Computed values

Task: estimate the DFT (PBEsol) result for cubic Co7Ge (Fm-3m).
Answer: elastic constant C44 132.9 GPa, largest local magnetic moment (spin contribution) 1.582 μB, ν (Hill average) 0.328, speed of sound (longitudinal, polycrystalline) 6.143 km s⁻¹, transverse sound velocity vt of the polycrystalline aggregate 3.108 km s⁻¹ and ΘD (elastic) 471.5 K

Task: estimate the PET-OMAD-S (machine-learned potential) result for tetragonal ReAlSi (P4/nmm).
Answer: atomic volume 13.5 Å3/atom

Task: estimate the HSE06 hybrid DFT result for tetragonal LaCoAl5 (P4/mmm) (under 6 GPa) (remark: without LO-TO splitting).
Answer: ω_max(Γ) 411 cm^-1

Task: estimate the r2SCAN meta-GGA result for monoclinic BaSn2O3 (C2/c) (under +0.75% shear between [001] and [010]).
Answer: strain energy per atom 0.070 meV per atom and τ 0.139 GPa

Task: estimate the DFT (PBEsol) result for tetragonal InAl2 (I4/mmm).
Answer: lowest zone-centre optic mode frequency (negative when imaginary) 49.44 cm^-1, basal-plane ρe-ph at room temperature 6.461 μΩ·cm, phonon resistivity ρph parallel to c at room temperature 7.565 μΩ·cm, electron-phonon coupling strength λ 0.843 and average distance an electron travels between collisions at room temperature 8.844 nm

Task: estimate the SevenNet-0+D3(BJ) (machine-learned potential) result for trigonal ordered Cs0.5Na0.5AgTe (P-3m1).
Answer: enthalpy of formation -0.60 eV per atom

Task: estimate the DFT-LDA result for tetragonal CaMgO2 (P4/nmm).
Answer: calculated band-gap energy 2.71 eV

Task: estimate the PET-OMAD-S (machine-learned potential) result for trigonal B3P2Sb (P3m1).
Answer: enthalpy of formation -0.05 eV per atom